First-principles data

Be segregated at the Σ5 (210)[001] symmetric tilt grain boundary in bcc Mo, one solute per 0.89 nm² of boundary area
functional: GGA-PBEsol
remark: the same calculation in r2SCAN missed its lab check
segregation energy from a substitutional site in bulk Mo (negative if bound) (most stable site): -1.44 eV